Crystal; Space group; Case; Functional; Remark; Computed VBM–CBM gap [eV]
ZrRhPdAl; I-4m2; (100) surface, 4.1 Å film; r²SCAN; -; 0.0
Bi2PoSe2; R3m; sheet, 2 layers; optB86b-vdW; -; 0.2
Cs2 Pd1 S2; Immm, #71; (010) facet, slab thickness = 14.7 Å; HSE; -; 1.8
S6 Se4 Sn3 Ti2; C2/m, #12; sheet, layer number N = 1; HSE06+D3(BJ); -; 0.0
MgY3Ir2; P4/mmm; (101) surface, 9.9 Å film; HSE; -; 0.0
CdIn2SnAs2P2; Fmm2; -; M05-2X; -; 2.8
La3 P2; R-3m, #166; (11-20) facet, slab thickness = 8.3 Å; HSE; -; 0.0
Ga1 Pd2 Y1; Pnma, #62; (100) facet, slab thickness = 10.9 Å; r2SCAN+SOC; -; 0.0
Po1 Sn1; F-43m, #216; (110) facet, slab thickness = 7.6 Å; HSE12; -; 0.8
In4AlPAs4; I-4m2; -; HISS; -; 1.3
Hg1 S2 Zr1; R-3m, #166; (11-20) facet, slab thickness = 7.2 Å; GW (G₀W₀@r2SCAN); -; 2.9
Cr1 Pt6 V1; P4/mmm, #123; -; PBEsol+DMFT; -; 0.0
Ag3 K1 S3 Se1 Zr1; R3m, #160; -; GW (G₀W₀@HSE06); -; 2.7
Pd1 Si1 Sr1; P2_13, #198; (001) facet, slab thickness = 9.7 Å; r²SCAN; -; 0.0
O6 Pb2 Ru1 Ti1; Pm, #6; -; DFT-LDA; doubtful: the gap is so narrow that the bands may be crossed or inverted; 0.0
RbGaF3; P-1; -; HSE; -; 6.3
Se8 Ti1 Zr3; R-3m, #166; sheet, layer number N = 1; HISS; -; 1.1
Ga1 Hf6 P2; P-62m, #189; -; HISS; -; 0.0
Ba1 Se4 Ti1 Zn1; -; (100) film, thickness: approx. 12 Å, indexing: ordered cell, substitution: S for outermost Se; HISS; -; 3.1
Mg8SiSn3; Pm-3m; (111) surface, 3.8 Å film; DFT-LDA; -; 0.3
Cu3 Sb1 Te4; I-42m, #121; (100) facet, slab thickness = 9.0 Å; HISS; -; 0.0
La1 Mo1 O4; C2/c, #15; -; HSE; doubtful; 1.0
Hf2 Si1 Zn1; P2_1/m, #11; (110) facet, slab thickness = 8.9 Å; r²SCAN; -; 0.0
Ca1 Ge6 Ru4; I-42m, #121; -; HSE; -; 0.0